Cs3PaTe4 (space group Cmmm)
functional: r2SCAN+rVV10 shifted to the HSE06 gap
refractive index at 589 nm for light polarized along a: 2.59
refractive index along the b axis at 589 nm: 2.98
n$_c$(589 nm): 2.69

Rb3PaPu3S8 (space group R-3m)
functional: r2SCAN+rVV10 shifted to the HSE06 gap
ordinary-ray index of refraction at a wavelength of 589 nm: 2.13
n$_c$(589 nm): 2.03

C4H11N9O8 (space group P-1)
functional: r2SCAN+rVV10 shifted to the HSE06 gap
589 nm index of refraction with vibration direction approximately normal to (100): 1.45
index of refraction at 589 nm along a principal axis tilted 51° from b: 1.86
n at 589 nm along the indicatrix axis 33° from the crystallographic c axis: 2.04

francium thallium chloride (FrTlCl$_3$) (space group R$\bar{3}$)
functional: r2SCAN+rVV10 shifted to the HSE06 gap
ordinary-ray index of refraction at a wavelength of 589 nm: 2.83
n$_c$(589 nm): 2.72

francium sodium gallium fluoride (Fr$_2$NaGa$_3$F$_{12}$) (space group R$\bar{3}$m)
functional: r2SCAN shifted to the HSE06 gap
ordinary-ray index of refraction at a wavelength of 589 nm: 1.48
n$_c$(589 nm): 1.49

SrBi$_4$Si$_3$O$_{13}$ (space group P6$_3$)
functional: r2SCAN shifted to the HSE06 gap
ordinary-ray index of refraction at a wavelength of 589 nm: 2.09
n$_c$(589 nm): 2.04

EuCuSF (space group P4/nmm)
functional: r2SCAN shifted to the HSE06 gap
ordinary-ray index of refraction at a wavelength of 589 nm: 2.62
n$_c$(589 nm): 2.41

lanthanum dysprosium oxide (La$_3$DyO$_6$) (space group R$\bar{3}$)
functional: r2SCAN shifted to the HSE06 gap
ordinary-ray index of refraction at a wavelength of 589 nm: 1.97
n$_c$(589 nm): 1.96

Na$_3$Ba$_2$SrBiSb$_2$ (space group Amm2)
functional: r2SCAN shifted to the HSE06 gap + spin-orbit coupling
refractive index at 589 nm for light polarized along a: 3.50
refractive index along the b axis at 589 nm: 4.15
n$_c$(589 nm): 4.03

magnesium fluoroborate (space group C2/c)
functional: r2SCAN+rVV10 shifted to the HSE06 gap
589 nm index of refraction with vibration direction approximately normal to (100): 1.33
n at 589 nm along the indicatrix axis 5° from the crystallographic c axis: 1.34
refractive index along the b axis at 589 nm: 1.34

C13H20BrNO4 (space group P-1)
functional: r2SCAN+rVV10 shifted to the HSE06 gap
n at 589 nm along the indicatrix axis 36° from the crystallographic c axis: 1.57
index of refraction at 589 nm along a principal axis tilted 44° from b: 1.66
index of refraction at 589 nm along a principal axis tilted 42° from a: 1.75

perovskite CaTcO$_3$
functional: r2SCAN shifted to the HSE06 gap
refractive index at 589 nm for light polarized along a: 2.74
refractive index along the b axis at 589 nm: 2.67
n$_c$(589 nm): 2.69

rubidium gadolinium telluride (RbGdTe$_2$) (space group R$\bar{3}$m)
functional: r2SCAN+rVV10 shifted to the HSE06 gap
ordinary-ray index of refraction at a wavelength of 589 nm: 2.95
n$_c$(589 nm): 2.60

Tl2WF6 (space group P21/c)
functional: r2SCAN+U shifted to the HSE06 gap
refractive index along the b axis at 589 nm: 1.78
n at 589 nm along the indicatrix axis 20° from the crystallographic c axis: 1.79
index of refraction at 589 nm along a principal axis tilted 48° from a: 1.82

strontium yttrium silver sulfide (SrYAgS$_3$) (space group Pnma)
functional: r2SCAN shifted to the HSE06 gap
refractive index at 589 nm for light polarized along a: 2.54
refractive index along the b axis at 589 nm: 2.56
n$_c$(589 nm): 2.51

K$_2$Cu(SeO$_4$)$_2$ (space group P$\bar{1}$)
functional: r2SCAN shifted to the HSE06 gap
n at 589 nm along the indicatrix axis 27° from the crystallographic c axis: 1.54
index of refraction at 589 nm along a principal axis tilted 25° from b: 1.62
index of refraction at 589 nm along a principal axis tilted 36° from a: 1.63